Computed values

Task: estimate the r2SCAN result for Hf2InC MAX phase.
Answer: states at the Fermi level 0.23 per eV per atom

Task: estimate the r2SCAN result for orthorhombic Rh6In5Al [Cmmm].
Answer: states at the Fermi level 0.54 per eV per atom

Task: estimate the r2SCAN result for tetragonal MnAl [I41/amd].
Answer: states at the Fermi level 0.36 per eV per atom

Task: estimate the r2SCAN result for cubic Sc2Ir [Fd-3m].
Answer: states at the Fermi level 1.08 per eV per atom

Q: What does r2SCAN give for Y2Co3Al14 [P63/mmc]?
A: The states at the Fermi level is 0.36 per eV per atom.

Task: estimate the r2SCAN result for HfZr3Rh2 [P4mm].
Answer: states at the Fermi level 0.70 per eV per atom

Q: What does r2SCAN give for hexagonal AuNbS2 [P-6m2]?
A: The states at the Fermi level is 0.052 per eV per atom.

Q: What does r2SCAN+U give for tetragonal V2O(PO4) [I41/amd]?
A: The states at the Fermi level is 0.059 per eV per atom.